First-principles data

| formula | space group | functional | calculated band gap [eV] |
|---|---|---|---|
| tetragonal RbOsO4 | No. 141 | DFT (r2SCAN) | 0.61 |
| monoclinic Cu2MgIn2S5 | No. 8 | hybrid DFT (HSE06) | 1.30 |